crystal & system & theory & minimum Ru-Mo internuclear distance [angstrom] & q$_{Bader}$(Ru solute) [e] & additional expansion perpendicular to the boundary plane vs. the clean boundary [angstrom] \\
\hline
Ru solute at the Σ5 (310)[001] STGB in bcc Mo & substitutional at Mo site, 3.19 solute atoms/nm² & DFT-r2SCAN & 2.47 & -0.81 & -0.04 \\